First-principles data

TaTiN2 (space group Imm2, orthorhombic) by DFT (r2SCAN) -> crystal density 10.39 g/cm³, nearest-neighbor distance averaged over all atoms 2.161 Å, lattice constant a 2.915 Å, lattice constant b 11.14 Å, unit-cell edge length c 5.053 Å, avg. NN distance at the Ti site (6 neighbors) 2.187 Å